First-principles data

ordered SrSe0.25S0.75 (No. 65)
functional: DFT-PBEsol
bulk modulus: 51 GPa

Te3SeO8 (No. 5)
functional: DFT-PBEsol
bulk modulus: 38 GPa

TaNb2C2 (No. 71)
functional: DFT-PBEsol
bulk modulus: 249 GPa

aluminium orthovanadate (No. 12)
functional: DFT-PBEsol
bulk modulus: 171 GPa

K2BaO2 (No. 164)
functional: MACE-MPA-0 (machine-learned potential)
bulk modulus: 29 GPa

BaMg2As2O8 (No. 148)
functional: DFT-PBEsol
bulk modulus: 62 GPa

HgPb2ZnTe4 (No. 12)
functional: DFT-PBEsol
bulk modulus: 51 GPa

Ti6Al2N (No. 225)
functional: MACE-MPA-0 (machine-learned potential)
bulk modulus: 143 GPa

Zr3HfCN3 (No. 99)
functional: MACE-MPA-0 (machine-learned potential)
bulk modulus: 259 GPa

Al5Sb3Se3 (No. 25)
functional: DFT-PBEsol
bulk modulus: 35 GPa

ReWSe2Te2 (P3m1)
functional: rVV10
bulk modulus: 39 GPa

barium aluminum niobate (No. 225)
functional: DFT (r2SCAN)
bulk modulus: 175 GPa